{"formula": "(11-20)-oriented LiInTe2 surface", "sg": "P3m1", "case": "film 9.0 angstroms in thickness", "xc": "DFT-LDA", "calculated electronic band gap [eV]": 0.98, "lab value": "bulk LiInTe2 (chalcopyrite, I-42d): band gap = 1.46 eV"}
{"formula": "(100)-oriented Sr2TiSnO6 surface", "sg": "I4/m", "case": "film 5.6 angstroms in thickness", "xc": "DFT (PBEsol)", "calculated electronic band gap [eV]": 3.00}